Computed values

Compound, System, Method, Remark, Pair potential V(r) at r = 3.25 Å [eV]
He + Hf system (two neutral atoms in free space), "lowest potential curve found, separated-atom asymptote set to zero", scalar-relativistic Hartree-Fock, "not checked against measurements; lacks spin-orbit coupling, which matters here", 0.103